Simulation summary

Within PBE-D4, Ni(aminopyrazine)[Pt(CN)4] at −1.5% strain is found to have a magnitude of the SO2 adsorption energy of 74.4 kJ mol⁻¹, a magnitude of the CO2 adsorption energy of 40.7 kJ mol⁻¹, a limiting pore aperture of 3.7 Å and a pore volume fraction of 46.9 %.